r2SCAN+rVV10 run on aminated monoclinic HfO2(001), with 3.8 bridging NH2 and 3.8 bridging OH per nm², Co atom (in C7H5CoO2; bonded to 7 C) of reacted CoCp(CO)2 (turned into C7H7CoNO2 (with NH2 from the slab, on Hf)), coverage 0.95 per nm² (remark: the surface is metastable, as it has a lower form; other products may be lower) finished: Co-C bond length (min) = 1.67 Å, longest Co–C bond length = 2.11 Å, vertical offset Δz from the highest non-H atom of the pre-adsorption surface = 2.2 Å